Calculated properties

[LDA] ZrSn2S4Se2 (Cm) (remark: doubtful: it includes the strain energy of another functional's geometry): formation energy = -0.78 eV/atom
[HSE06] tetragonal VW2 (No. 139): density of states within about 0.2 eV of the Fermi level = 0.390 states/eV per atom, mean Fermi velocity = 7.607 10⁵ m/s
[rev-vdW-DF2] Cd5ZnS4Te2 (Cm) (remark: doubtful: the gap is so narrow that the bands may be inverted): hole mass (harmonic mean over directions) = 0.167 m_e
[HISS] tetragonal Sr4AsBiO (No. 107): calculated band gap = 1.94 eV
[LDA] Cd4LaY (F-43m): density of states within about 0.2 eV of the Fermi level = 0.845 states/eV per atom
[vdW-DF-cx] cubic TiV2Cu (No. 216): calculated band gap = 0.00 eV
[SG4] cubic LaOH (No. 216): volume = 14.7 Å³/atom
[SevenNet-l3i5 (machine-learned potential)] tetragonal ZrCuAg2 (No. 139): bulk modulus = 116 GPa